crystal & case & theory & d(W–Cl) for the bond broken by the reaction [Å] & W-Cl Mayer bond order (bond broken by the reaction) & d(Ge–H) for the bond broken by the reaction [Å] & Ge-H Mayer bond order (bond broken by the reaction) & W-H internuclear distance for the bond formed in going from reactants to products [Å] & W-H Mayer bond order (bond formed by the reaction) \\
\hline
product complex of the vapor-phase ligand redistribution WO2Cl2 + GeH4 → WH(O)2Cl + GeH3Cl & spin multiplicity 1 & ωB97X-D3(BJ) & 2.86 & 0.24 & 4.36 & 0.00 & 1.72 & 0.96 \\